Simulation summary

Crystal, Space group, Case, Theory, Remark, Segregation energy per C atom from the bulk to the relaxed fracture surface (negative for an embrittler) [eV], Relative shift of the relaxed separation work from the pure-crystal value [%], Relaxed work of separation W_sep (both surfaces combined) [J/m^2]
Co, P63/mmc, "cleavage through a sheet of interstitial C in the (0001) plane, 4.78 C per nm² or 1 per 4 primitive cells of the plane, neutral cell, cut between atomic planes 1.98 Å apart", r²SCAN+rVV10 on rescaled PBEsol geometries, not checked against measurements, 0.19, 2.9, 5.22